DFT results

- Mn6Bi2P [P-62m]: r²SCAN reflectance R at λ = 589 nm 56.97 %, refractive index at 589 nm 2.454, optical extinction coefficient at a wavelength of 589 nm 3.298, refractive index at 193 nm 1.551, optical extinction coefficient at a wavelength of 193 nm 2.039
- La<sub>4</sub>ZnNi<sub>3</sub>O<sub>10</sub> [P-1]: GGA-PBEsol (remark: doubtful) formation enthalpy -2.27 eV per atom
- Mo2Sb3 [R-3c]: HSE theoretical energy gap 0.00 eV
- W2TiSi2C5 [P3m1]: MS1 (remark: doubtful: it includes the strain energy of another functional's geometry) formation enthalpy 0.32 eV per atom
- K2LiAgBr2Cl2 [Pmm2]: GGA-PBEsol theoretical density 3.221 g/cm^3, average nearest-neighbor distance ⟨d<sub>NN</sub>⟩ 2.701 Å, a 4.191 Å, b lattice parameter 5.306 Å, cell length c 9.825 Å, mean K-site bond distance (CN = 14) 3.729 Å
- L12 TiRh<sub>3</sub>, +3.6% biaxial strain in the (110) plane: DFT-LDA (remark: doubtful: the k-mesh, or the interpolation on it, may be too coarse) N(E) within ~0.2 eV of E<sub>F</sub> 1.063 states/eV per atom
- KSbI<sub>4</sub> [C2/m], +1.5% biaxial strain in the (100) plane: evGW0@r2SCAN theoretical minimum direct energy gap 2.901 eV
- KSbF<sub>6</sub> (potassium hexafluoroantimonate(V)) [Fm-3m], +1% uniaxial strain along [001]: GGA-PBEsol V/N 23.4 Å³ per atom
- Rh<sub>2</sub>CoPb [I4/mmm]: HSE net magnetization 0.61 μB per atom
- MnAt2 [C2/m]: optB86b-vdW highest spin magnetic moment among all atomic sites 4.282 μB
- Sr<sub>2</sub>ZrSnO<sub>6</sub> [Fm-3m]: HISS (remark: doubtful) directionally averaged hole effective mass (harmonic mean) 1.164 m_e
- Ba<sub>4</sub>SiBr<sub>4</sub> [C2/m]: GGA-PBEsol theoretical energy gap 0.26 eV
- CaInAlSe<sub>4</sub> [I-4], +2% biaxial strain in the (100) plane, other dimensions held: HSE (remark: doubtful) directionally averaged hole effective mass (harmonic mean) 1.417 m_e
- CaYCo2Ga [Imm2]: r²SCAN V/N 18.3 Å³ per atom
- Ba<sub>2</sub>LaTaO<sub>6</sub> [R-3], +0.75% uniaxial strain along [1-100]: GGA-PBEsol (remark: doubtful: the cells may differ in a second way, such as a distortion that only some of them made, so their differences needn't come from the stated change) theoretical energy gap 3.55 eV
- SrMoSe<sub>3</sub> [Pm-3m]: GGA-PBEsol formation enthalpy -0.72 eV per atom
- Hf<sub>4</sub>MgN<sub>2</sub>O [P-6m2]: MS0 N(E) within ~0.2 eV of E<sub>F</sub> 0.294 states/eV per atom
- Ni<sub>3</sub>Sb<sub>4</sub> [C2/m], at 2.5 GPa: r²SCAN V/N 18.2 Å³ per atom
- InGaSc<sub>5</sub>Sb<sub>7</sub> [R3m]: GGA-PBEsol V/N 33.8 Å³ per atom
- Ge<sub>3</sub>S<sub>4</sub>Te<sub>2</sub> [P3m1], +1% biaxial strain in the (0001) plane: r2SCAN+D3(BJ) (remark: doubtful) V/N 22.5 Å³ per atom
- Al<sub>3</sub>SiCP<sub>2</sub>N [Pm], Pm order with 46% unlike pairs: MACE-MPA-0 (machine-learned potential) E − E(Pm order, 62% unlike pairs) 88.91 meV atom⁻¹
- Mg<sub>2</sub>Zn<sub>4</sub>Se<sub>4</sub>TeS [Cm]: TASK theoretical energy gap 3.21 eV
- LiTiCoSn [F-43m]: GGA-PBEsol theoretical density 7.047 g/cm^3, average nearest-neighbor distance ⟨d<sub>NN</sub>⟩ 2.610 Å, a 6.029 Å, mean Co-site bond distance (CN = 8) 2.610 Å
- Sc<sub>2</sub>AlB<sub>2</sub>N<sub>5</sub> [R3m], at 1.5 GPa: r²SCAN V/N 11.1 Å³ per atom